When a substitutional Cl impurity at the F site in KCuF$_{3}$ (Pm$\bar{3}$m, No. 221) (16.7% Cl-doped) is calculated with r2SCAN meta-GGA, the DOS near E$_{F}$ (about ±0.4 eV) is 0.323 states/eV per atom. We ran DFT (PBEsol) on a substitutional Sn impurity at the Ga site (14-fold site) in YPd$_{4}$Ga$_{8}$ (I4/mmm, No. 139) (12.5% Sn-doped) and found that its DOS near E$_{F}$ (about ±0.4 eV) is 0.343 states/eV per atom. We ran HSE06 hybrid DFT on a substitutional Sn impurity at the Pb site in PbO$_{2}$ (Pnma, No. 62) (site fraction 1/8) and found that its DOS near E$_{F}$ (about ±0.4 eV) is 0.083 states/eV per atom. When Mg$_{2}$Sn$_{5}$ (P4/mbm, No. 127) is calculated with optB88-vdW (remark: doubtful), the DOS near E$_{F}$ (about ±0.4 eV) is 0.471 states/eV per atom. When a substitutional Ni impurity at the Au site (4-fold site) in InAu$_{7}$Ge$_{2}$ (I4/mmm, No. 139) (14.3% Ni-doped) is calculated with r2SCAN meta-GGA, the DOS near E$_{F}$ (about ±0.4 eV) is 0.394 states/eV per atom. When a neutral native La interstitial in La$_{6}$IrP$_{2}$Se$_{3}$ (P$\bar{1}$, No. 2) (cell size N$_{atoms}$ = 36) is calculated with DFT (PBEsol), the DOS near E$_{F}$ (about ±0.4 eV) is 0.499 states/eV per atom. When a neutral C interstitial in Pd2O3 (Cmmm) (30-atom cell) is calculated with r2SCAN meta-GGA, the DOS near E$_{F}$ (about ±0.4 eV) is 0.396 states/eV per atom. We ran DFT (PBEsol) on W substituting for Mo in A15 Mo3Pt (Pm-3n) (1 in 24) and found that its DOS near E$_{F}$ (about ±0.4 eV) is 0.988 states/eV per atom.